DFT results

YIrSi (Pnma), (010) surface, 8.4 Å film; hybrid DFT (HSE06); electronic DOS in a window of about ±0.2 eV centered on the Fermi energy 0.404 states/eV per atom
HfZrBiSb, film with its surfaces parallel to the (11-20) planes, about 10 Å thick; DFT (r2SCAN); electronic DOS in a window of about ±0.2 eV centered on the Fermi energy 0.607 states/eV per atom
Pt2CuAl (I4/mmm); r2SCAN+SOC; electronic DOS in a window of about ±0.2 eV centered on the Fermi energy 0.236 states/eV per atom; mean carrier speed at the Fermi energy 9.470 10⁵ m/s
tetragonal Y2PdGe2 (P4/mbm), (100) slab, 6.8 Å film; hybrid DFT (HSE06) (remark: doubtful); electronic DOS in a window of about ±0.2 eV centered on the Fermi energy 0.285 states/eV per atom